* amorphous InGaZnO<sub>4</sub> generated with a cooling rate of 270 K/ps, In atom (neighbours O at 2.07, 2.08, 2.15 and 2.17 Å; nearest metal Zn at 2.91 Å; 4.4 Å from the defect) at an O vacancy (charge +1; the missing O was bonded to 2 In and 1 Ga; nearest metals In at 2.0 Å, In at 2.1 Å, Ga at 2.3 Å, Ga at 3.5 Å and In at 3.8 Å): LAK on r²SCAN geometries (remark: not checked against measurements; a learned potential made the glass; the isotropic part lacks core polarization; this form is never the stable one in HSE06) isotropic ¹¹⁵In hyperfine coupling 161 MHz, principal ¹¹⁵In hyperfine value (smallest in size) 158 MHz, principal ¹¹⁵In hyperfine value (middle in size) 159 MHz, principal ¹¹⁵In hyperfine value (largest in size) 166 MHz